Computed values

Nb₃Ta₂Ti₂ (No. 166) (on the lattice of Ta2W3Ti2) was studied in DFT-r2SCAN, where its average nearest-neighbor distance equals 2.719 Å and its ⟨d⟩ from the Nb site to its 8 NNs equals 2.780 Å.
KNaNb₂O₆ (No. 25) was studied in DFT-PBEsol (remark: doubtful), where its average nearest-neighbor distance equals 2.049 Å.
AuInNi₂Sn₄ (No. 164) (+1% biaxial strain in the (11-20) plane, other dimensions held) was studied in DFT-r2SCAN, where its average nearest-neighbor distance equals 2.656 Å, its distance from indium to the closest atom in its first coordination shell equals 2.695 Å and its d_max from In to its first coordination shell equals 2.695 Å.
F₆Se₂SiZn₃ (No. 164) (on the lattice of Zn3SiS2F6) was studied in HSE06+D3, where its average nearest-neighbor distance equals 1.941 Å and its ⟨d⟩ from the Se site to its 3 NNs equals 2.293 Å.
Ir₅Ni₃ (No. 119) (-2.4% biaxial strain in the (001) plane, other dimensions held) was studied in DFT-r2SCAN, where its average nearest-neighbor distance equals 2.562 Å, its distance from nickel to the closest atom in its first coordination shell equals 2.561 Å and its d_max from Ni to its first coordination shell equals 2.660 Å.
CoFe₅Ga₂ (No. 55) (-1.5% uniaxial strain along [100], other dimensions held) was studied in DFT-PBEsol, where its average nearest-neighbor distance equals 2.496 Å, its distance from iron to the closest atom in its first coordination shell equals 2.501 Å and its d_max from Fe to its first coordination shell equals 2.570 Å.
Pd₂PuSi₂ (No. 139) (+2.4% biaxial strain in the (110) plane, other dimensions held) was studied in DFT-PBEsol, where its average nearest-neighbor distance equals 2.572 Å, its distance from silicon to the closest atom in its first coordination shell equals 2.402 Å and its d_max from Si to its first coordination shell equals 2.483 Å.
Nb₁₀Sn₇ (No. 162) (on the lattice of Nb10Pb7) was studied in DFT-r2SCAN, where its average nearest-neighbor distance equals 2.882 Å and its average distance from the Sn site to its first coordination shell equals 3.131 Å.